Simulation summary

CoSi2 (Fm-3m), silicon-site copper by PBEsol on r2SCAN geometries (remark: not checked against measurements) -> solution energy (against bulk Cu and bulk Si) 1.77 eV
polar orthorhombic (Pca21) ZrO2 with Sr on 3.12% of the cation sites and compensating vacancies on 1.56% of the O sites, (001) film at +3% biaxial strain, one quasi-random Zr31SrO63 cell by HSE06 on r2SCAN+rVV10 geometries (remark: not checked against measurements) -> calculated band gap (counting any defect levels) 4.95 eV
reaction Ru(acac)2(CO)* → Ru(acac)2* + CO* on Ru(0001), acac: acetylacetonate by RPBE//rev-vdW-DF2 -> activation barrier from the adsorbed reactant 0.17 eV
NiAl(110) surface carrying 8.7 adsorbed bromine atoms per nm², with no adsorbates beforehand, in-plane supercell area: 0.92 nm2 by r2SCAN+rVV10 -> mean Bader charge before the modification (surface Al bonded to 2 Br of the added atoms) 1.51 e, mean Bader charge after the modification (surface Al bonded to 2 Br of the added atoms) 1.97 e, mean length of the intact back bonds to Ni before the modification (surface Al bonded to 2 Br of the added atoms) 2.508 Å, mean length of the intact back bonds to Ni after the modification (surface Al bonded to 2 Br of the added atoms) 2.496 Å
amorphous In-Ga-Zn-O (In:Ga:Zn = 3:1:2), O atom (bonded to 4 In at 2.15 to 2.27 Å), sample 3, generated by quenching, no defect introduced by r2SCAN (remark: such values missed their lab check; a learned potential made the glass) -> quadrupole coupling C_Q of ¹⁷O 3.45 MHz, field-gradient asymmetry η 0.37
H interstitial in amorphous In-Ga-Zn-O (In:Ga:Zn = 1:3:6), structure 8, 154 atoms per cell by r2SCAN (remark: a learned potential made the glass; not checked against measurements) -> mean energy over all O sites, relative to the most stable form found (charge +1) 0.89 eV, standard deviation of the energy over all O sites (charge +1) 0.42 eV
the gas-phase ion-pair formation e⁻ + RhOBr → RhO⁺ + Br⁻ + e⁻ by PBE0-D3(BJ)//ωB97X-D3(BJ) (remark: not checked against measurements) -> thermochemical threshold energy at 0 K 8.29 eV
V_O near the interfaces of a HfO2/SiO2 bilayer on Si(001), 0.7 Å into the amorphous SiO2 from interface 1, the upper (001) face of Si against SiO2, total charge 0, reaction: Si-Si + HF → Si-F + H-Si by HSE06 (remark: one path at one site in one model; an end point may not be fully relaxed; not checked against measurements) -> reverse barrier 2.83 eV